First-principles data

Task: estimate the PBEsol result for the point defect P(S) in rhombohedral GeS (space group R3m) (1 in 16).
Answer: substitution energy 0.86 eV

Q: What does PBEsol+DMFT give for the (110) surface of Sc2CoIn (space group P4/mmm) (8.9 Å film)?
A: The largest lasting magnetic moment of any d shell in the paramagnetic regime is 0.473 μB, the max. instantaneous d moment is 1.514 μB and the quasiparticle mass enhancement factor m*/m_b is 1.251.